HSE06//r2SCAN+rVV10 gives the removal of one surface atom as SiCl(g) on H-terminated Si(111) surface, one H atop each top Si atom, after Cl substitution of 0.9 H nm⁻² (surface area of 1.15 nm² per cell) (remark: not checked against measurements; an upper bound) an E<sub>removal</sub> (easiest site found, any ligands from the surface) of 6.28 eV.
r2SCAN+rVV10 gives the removal of one surface atom as AlF(g) on bare Al(100) following fluorine adsorption, 3.1 × 10¹⁴ cm⁻² F added (surface area of 1.27 nm² per cell) (remark: not checked against measurements; a rebuilt layer, which a real surface needn't reach; an upper bound) an E<sub>removal</sub> (easiest site found, any ligands from the surface) of 2.66 eV.
r2SCAN+rVV10 gives the removal of one surface atom as SiF(g) on initially bare Si0.5Ge0.5(100), with buckled dimers (p(2×2)), after adsorbing 1.6 F per nm² (surface area of 1.23 nm² per cell) (remark: not checked against measurements; an upper bound; one random arrangement of the alloy) an E<sub>removal</sub> (easiest site found, any ligands from the surface) of 4.97 eV.